Computed values

| compound | symmetry | system | theory | result |
|---|---|---|---|---|
| GaAlIn4Sc4N10 | Pm | - | PBEsol | formation energy -0.84 eV/atom |
| AlYO3 (11-20) surface | R-3c | t_film = 10.6 Å | PBE | conduction band minimum below the vacuum level 2.46 eV |